DFT results

[HSE06@PBE] Ga2AlNP2 (space group Imm2), (100) surface, 7.2 Å film: ionization energy = 5.6 eV
[HSEsol] Al2CS (space group R3m), (11-20) surface, 6.9 Å film: ionization energy = 5.4 eV